Q: What does LAK on r²SCAN geometries give for a hydroxyl's H at interstitial H (charge +1) in amorphous In-Zn oxide (In:Zn = 1:1) (remark: such values missed their lab check, which had only other elements; a learned potential made the glass; some sites aren't minima in HSE06; some sites include a lasting rearrangement of the glass)?
A: The size of the quadrupole coupling C_Q of ²H (mean over 28 sites) is 0.213 MHz, the size of the quadrupole coupling C_Q of ²H (lowest of 28 sites) is 0.081 MHz, the size of the quadrupole coupling C_Q of ²H (highest of 28 sites) is 0.295 MHz, the scatter (1σ) of the size of the quadrupole coupling C_Q of ²H (over 28 sites) is 0.058 MHz, the size of the quadrupole coupling C_Q of ²H (mean over the 9 sites where its O is bonded to 2 In and 1 Zn) is 0.203 MHz and the size of the quadrupole coupling C_Q of ²H (mean over the 8 sites where its O is bonded to 3 In) is 0.210 MHz.

Q: What does LAK on r²SCAN geometries give for a hydroxyl's H at interstitial H (charge -1; with two electrons trapped on metals) in amorphous In-Ga-Zn oxide (In:Ga:Zn = 5:1:3) (remark: such values missed their lab check, which had only other elements; a learned potential made the glass; most sites may ionize in a larger cell; some sites aren't minima in HSE06; most sites include a lasting rearrangement of the glass; most sites are probably less stable than at charge +1)?
A: The size of the quadrupole coupling C_Q of ²H (mean over 26 sites) is 0.208 MHz, the size of the quadrupole coupling C_Q of ²H (lowest of 26 sites) is 0.052 MHz, the size of the quadrupole coupling C_Q of ²H (highest of 26 sites) is 0.300 MHz, the scatter (1σ) of the size of the quadrupole coupling C_Q of ²H (over 26 sites) is 0.063 MHz, the size of the quadrupole coupling C_Q of ²H (mean over the 10 sites where its O is bonded to 2 In and 1 Zn) is 0.210 MHz and the size of the quadrupole coupling C_Q of ²H (mean over the 4 sites where its O is bonded to 3 In) is 0.226 MHz.

Q: What does r²SCAN give for a hydroxyl's H at interstitial H (charge -1; with two electrons trapped on metals) in low-density a-InGaZnO₄ model with ρ = 4.75 g·cm⁻³ (remark: such values missed their lab check, which had only other elements; a learned potential made the glass; some sites may ionize in a larger cell; some sites aren't minima in HSE06; some sites include a lasting rearrangement of the glass; most sites are probably less stable than at charge +1)?
A: The size of the quadrupole coupling C_Q of ²H (mean over the 7 sites where its O is bonded to 1 In and 1 Zn) is 0.260 MHz and the size of the quadrupole coupling C_Q of ²H (mean over the 4 sites where its O is bonded to 1 In and 2 Zn) is 0.293 MHz.